Simulation summary

With DFT-r2SCAN, we obtain for monoclinic strontium aluminum vanadium oxide SrAlVO5 in C2/c a formation energy of -3.05 eV per atom.
With DFT-r2SCAN, we obtain for hexagonal titanium lead carbide Ti3PbC2 in P6_3/mmc a formation energy of -0.81 eV per atom.